Computed values

Formula	Space group	Case	Theory	Result
Ba10(PO4)6S	P-3	electrons	r2SCAN + SOC	highest power factor over relaxation time (300 K) 4.6 ×10¹⁰ W/(m K² s); highest power factor over relaxation time (600 K) 8.6 ×10¹⁰ W/(m K² s); highest power factor over relaxation time (900 K) 9.8 ×10¹⁰ W/(m K² s)
AgCu2SbS4	I-42m	at 300 K	r²SCAN	lattice thermal conductivity 1.6 W/(m K); isotopically pure lattice thermal conductivity 1.6 W/(m K); lattice thermal conductivity in 100 nm grains 1.1 W/(m K); lattice thermal diffusivity 0.85 mm²/s; isochoric heat capacity 1.84 MJ/(m³ K); heat capacity weighted anharmonic linewidth percent of frequency 3.3